Compound	Space group	Theory	Onset of direct absorption at 1 per μm [eV]	Calculated onset above band gap [eV]	Onset of direct absorption at 10 per μm [eV]	Direct absorption at 589 nm [per μm]	Efficiency of an ideal solar cell 0.5 μm thick by direct absorption [%]
CsRbSb2O4	C2	r2SCAN shifted to the HSE06 gap	3.45	0.07	4.49	0.00	1.3
Na2SnF4	C2/c	r2SCAN shifted to the HSE06 gap	5.59	0.22	5.70	0.00	0.0
Mg2(BO3)F	Pnma	r2SCAN shifted to the HSE06 gap	6.90	0.37	8.60	0.00	0.0
Ba(IO3)2	C2/c	r2SCAN shifted to the HSE06 gap	5.12	0.09	5.18	0.00	0.0
MnSnTeO6	P-31c	r2SCAN+U shifted to the HSE06 gap	3.72	0.79	4.54	0.00	1.4
GeSiON2	P21	r2SCAN shifted to the HSE06 gap	6.25	0.75	6.94	0.00	0.0
RbTlPu2Cl8	P2/m	r2SCAN+rVV10 shifted to the HSE06 gap	5.33	1.74	6.03	0.00	0.1
ZnICl	Cmmm	r2SCAN+rVV10 shifted to the HSE06 gap	4.52	0.31	5.15	0.00	0.0
K3WO3F3	R3	r2SCAN shifted to the HSE06 gap	6.33	0.12	6.42	0.00	0.0
Rb4H3Cl	Cmmm	r2SCAN+rVV10 shifted to the HSE06 gap	4.27	0.03	4.68	0.00	0.0
LuYO3	P63/mmc	r2SCAN shifted to the HSE06 gap	5.29	0.48	6.45	0.00	0.0
Ge2As2O7	P-1	r2SCAN shifted to the HSE06 gap	5.39	0.14	5.58	0.00	0.0
NaGaCr2O8	C2/m	r2SCAN shifted to the HSE06 gap	3.69	0.08	3.98	0.00	0.6
tetragonal BaBi4Ti4O15	-	r2SCAN shifted to the HSE06 gap	3.78	0.71	4.40	0.00	0.3
Na2Li3FeO4	Pnnm	r2SCAN+U shifted to the HSE06 gap	4.54	0.22	5.26	0.00	0.0
NaTlThCl6	P-31c	r2SCAN shifted to the HSE06 gap + spin-orbit coupling	5.47	0.39	5.72	0.00	0.0
K3At2Cl	P-3m1	r2SCAN shifted to the HSE06 gap + spin-orbit coupling	3.25	0.12	4.80	0.00	2.5
Pb2(CO3)F2	Pbcn	r2SCAN shifted to the HSE06 gap + spin-orbit coupling	4.74	0.21	5.05	0.00	0.0
LaPuO2I2	P4mm	r2SCAN+rVV10 shifted to the HSE06 gap	2.97	0.01	5.26	0.00	4.3
YCmCl6	C2	r2SCAN+rVV10 shifted to the HSE06 gap	5.90	0.34	6.12	0.00	0.0
CaMnF6	C2/m	r2SCAN+U shifted to the HSE06 gap	5.70	0.12	6.41	0.00	0.0
MgIn2VO6	P1	r2SCAN+U shifted to the HSE06 gap	2.83	0.17	4.55	0.00	5.0
Li3(N2H4)(BH4)3	P2_1	r2SCAN shifted to the HSE06 gap	7.89	0.32	8.41	0.00	0.0
Li4SnS4	Pnma	r2SCAN shifted to the HSE06 gap	3.51	0.04	3.77	0.00	1.2
C6H16Cl4N2Pb	P21/c	r2SCAN+rVV10 shifted to the HSE06 gap	3.87	0.00	4.72	0.00	0.1
GdSeBr	Pmmn	r2SCAN+rVV10 shifted to the HSE06 gap	3.36	0.09	3.58	0.00	1.9
LaMo2F11	Ibam	r2SCAN+U shifted to the HSE06 gap	3.73	0.85	4.61	0.00	1.1
BaSrCu4V4O16	I-42d	r2SCAN shifted to the HSE06 gap	3.57	0.01	3.97	0.00	0.9
CoAsO4	C2/m	r2SCAN+U+rVV10 shifted to the HSE06 gap	4.57	0.35	4.62	0.00	0.0
AgBCl4	P-42c	r2SCAN+rVV10 shifted to the HSE06 gap	5.59	0.29	6.08	0.00	0.0
CsUVBr6	P312	r2SCAN+U+rVV10 shifted to the HSE06 gap	3.06	0.00	3.80	0.00	3.4
Li4NI	Pbcm	r2SCAN shifted to the HSE06 gap	3.18	0.38	3.68	0.00	3.5